Computed values

r²SCAN predicts that ordered NbSe1.5S1.5 [P-1, triclinic] has a V/N of 22 Å³ per atom.

r²SCAN gives LaLu(BO3)2 [P21/m] a V/N of 12 Å³ per atom.